Computed values

At the HSE12 level, LaSc$_{3}$S$_{4}$ in Pm$\bar{3}$m shows a min. optical phonon freq. at Γ (imag. as negative) of 95.95 1/cm.